Calculated properties

Task: estimate the LDA result for Bi(Te) in AgGaSTe [I212121] (1-in-8 replacement) (remark: doubtful: it includes the strain energy of another functional's geometry).
Answer: substitution energy E_sub 1.20 eV